DFT results

When a 2D form of NbSe$_{2}$ (+0.75% biaxial strain in its plane) is calculated with GFN1-xTB (tight binding) (remark: without LO-TO splitting), the highest phonon wavenumber at q = 0 (without LO–TO splitting) is 259 1/cm. We ran MACE-MPA-0 (machine-learned potential) on HfTaTiSi6 (space group P2) (remark: without LO-TO splitting) and found that its highest phonon wavenumber at q = 0 (without LO–TO splitting) is 379 1/cm.